ordered Ta0.25Nb0.75N (space group Cm, #8) | r²SCAN (remark: doubtful: two programs disagree under PBEsol) | enthalpy of formation -1.30 eV/atom
Al4CdP4Se (space group R3m, #160) | HSE | enthalpy of formation -0.71 eV/atom
Ta3B4 (space group Immm, #71) | PET-OMAD-S (machine-learned potential) | enthalpy of formation -0.83 eV/atom
PbGe (space group Imm2, #44) | optB88-vdW (remark: doubtful: it includes the strain energy of another functional's geometry) | enthalpy of formation 0.23 eV/atom